| crystal | case | theory | remark | result |
|---|---|---|---|---|
| polar o-phase (Pca21) ZrO$_{2}$ (101) film with 8 layers of metal ions and vacuum on both sides | c is the polar axis, 1 O per 37 Å² exchanged for F on each surface (2 F per O), faces assigned from the as-cleaved polarization | r2SCAN+rVV10 | not checked against measurements; the film left that phase as it relaxed, and what it became depends on the search | average bond length in cation layer 1 from the positive polar surface 2.087 angstrom; average bond length in cation layer 2 from the positive polar surface 2.136 angstrom; average bond length in cation layer 3 from the positive polar surface 2.142 angstrom; average bond length in cation layer 4 from the positive polar surface 2.145 angstrom; average bond length in cation layer 5 from the positive polar surface 2.145 angstrom; average bond length in cation layer 6 from the positive polar surface 2.142 angstrom |
| freestanding HfO$_{2}$ membrane with (001) faces and 2 cation layers, derived from the antipolar orthorhombic Pbca polymorph | indexing cell: 10.0 × 5.2 × 5.0 Å, adsorbates: none | r2SCAN+rVV10 | not checked against measurements; the film left that phase as it relaxed, and what it became depends on the search | average bond length d$_{avg}$ in cation layer 1 from the surface (mean of both sides of the slab) 2.022 angstrom |
| polar o-phase (Pca21) Hf$_{0.5}$Zr$_{0.5}$O$_{2}$ (011) film with 8 layers of metal ions and vacuum on both sides | 1×2 slab, polar along c, layer-by-layer Hf/Zr ordering, each 75 Å² cell carrying 3 added OH⁻ on its positive face and as many H⁺ on its negative face | r2SCAN+rVV10 | not checked against measurements; it may have no barrier to the lower form; only metastable | average bond length in cation layer 1 from the positive polar surface 2.085 angstrom; average bond length in cation layer 2 from the positive polar surface 2.147 angstrom; average bond length in cation layer 3 from the positive polar surface 2.146 angstrom; average bond length in cation layer 4 from the positive polar surface 2.149 angstrom; average bond length in cation layer 5 from the positive polar surface 2.146 angstrom; average bond length in cation layer 6 from the positive polar surface 2.140 angstrom |
| isolated TiO$_{2}$(112) slab of 6 cation layers cleaved from bulk anatase (I41/amd) | +2% in-plane biaxial strain, unpassivated | r2SCAN+rVV10 | not checked against measurements | average bond length d$_{avg}$ in cation layer 1 from the surface (mean of both sides of the slab) 1.857 angstrom; average bond length d$_{avg}$ in cation layer 2 from the surface (mean of both sides of the slab) 1.947 angstrom; average bond length d$_{avg}$ in cation layer 3 from the surface (mean of both sides of the slab) 1.954 angstrom |
| free-standing α-Al$_{2}$O$_{3}$(01-12) slab (corundum, R-3c) with 8 cation layers | orientation given for a 4.8 × 4.8 × 13.0 Å bulk cell, excess oxygen bound as peroxide, 1 O per 24 Å² cell on each surface | r2SCAN+rVV10 | not checked against measurements | average bond length d$_{avg}$ in cation layer 1 from the surface (mean of both sides of the slab) 1.866 angstrom; average bond length d$_{avg}$ in cation layer 2 from the surface (mean of both sides of the slab) 1.898 angstrom; average bond length d$_{avg}$ in cation layer 3 from the surface (mean of both sides of the slab) 1.894 angstrom; average bond length d$_{avg}$ in cation layer 4 from the surface (mean of both sides of the slab) 1.899 angstrom |